Simulation summary

With PET-OMat-S (machine-learned potential), we obtain for Mg2Zn3S3Te2 in R3m, rhombohedral (+1% [1-100] uniaxial strain) (remark: without LO-TO splitting) a highest optical phonon frequency at Γ of 347 cm⁻¹.